B2GP-PLYP-D3(BJ)//ωB97X-D3(BJ) run on the gas-phase dissociative ionization e⁻ + IrO2I → IrO2⁺ + I + 2 e⁻ (remark: not checked against measurements; includes a large, rough spin-orbit shift) finished: thermodynamic threshold energy at 0 K = 12.96 eV